First-principles data

HSE06@PBE gives Ruddlesden-Popper Ba$_2$O$_4$Zr a calculated smallest valence-to-conduction band gap at the same k-point of 5.131 eV.